Q: What does PBE give for SnWO5 [Pmn21]?
A: The electron band mass is 0.74 m₀.

Task: estimate the WC result for CdInAlO4 [#160].
Answer: electron band mass 0.20 m₀

Task: estimate the vdW-DF result for WMoS4 [#187] ((0001) in-plane biaxial strain of -2.4%).
Answer: electron band mass 0.67 m₀

Q: What does GLLB-SC give for TiSnS2Se2 [#156]?
A: The electron band mass is 0.70 m₀.

Q: What does LDA give for Sn2SSe [#38]?
A: The electron band mass is 0.20 m₀.

Q: What does PBE give for Ga3AlP3As [#8] (under biaxial strain of +3% in the (001) plane, other dimensions fixed)?
A: The electron band mass is 0.08 m₀.

Task: estimate the LDA result for KLaZr2O6 [#25].
Answer: electron band mass 0.68 m₀

Task: estimate the LDA result for GeSi11 [#146] (remark: doubtful: the gap is so narrow that the bands may be inverted).
Answer: electron band mass 0.27 m₀